Calculated properties

1. NH2 on Ru(0001), 1.02 nm² cell: r2SCAN+rVV10//rev-vdW-DF2 (remark: lies above a mixture of thinner and denser layers in rev-vdW-DF2) adsorbate formation energy averaged over the layer, 5.9 nm⁻², with chemical potentials set by NH3(g) and H2(g) -0.71 eV
2. Si-covered θ-CuAl2(001) surface with Al termination (atomic Si adlayer), 1.46 nm² cell: r2SCAN+rVV10//rev-vdW-DF2 (remark: not checked against measurements; at best metastable in rev-vdW-DF2) adsorbate formation energy averaged over the layer, 16.4 nm⁻², with chemical potentials set by SiH4(g) and H2(g) 0.12 eV, adsorbate formation energy averaged over the layer, 17.8 nm⁻², with chemical potentials set by SiH4(g) and H2(g) 0.18 eV
3. CHC* adlayer on hexagonal MoSi2(10-11) (Si termination), 1.07 nm² cell: RPBE//rev-vdW-DF2 (remark: not checked against measurements; the surface itself rearranges) adsorbate formation energy averaged over the layer, 8.4 nm⁻², with chemical potentials set by CH4(g) and H2(g) 3.85 eV, adsorbate formation energy averaged over the layer, 9.4 nm⁻², with chemical potentials set by CH4(g) and H2(g) 3.97 eV, adsorbate formation energy averaged over the layer, 12.2 nm⁻², with chemical potentials set by CH4(g) and H2(g) 4.19 eV, adsorbate formation energy averaged over the layer, 14.1 nm⁻², with chemical potentials set by CH4(g) and H2(g) 4.48 eV
4. SiF on Mo(321), 1.11 nm² cell: optB88-vdW//rev-vdW-DF2 (remark: at best metastable in rev-vdW-DF2; a forced packing, past saturation) ΔEf per adsorbate at θ = 12.6 nm⁻² (ref. HF(g), SiH4(g), H2(g)) -2.11 eV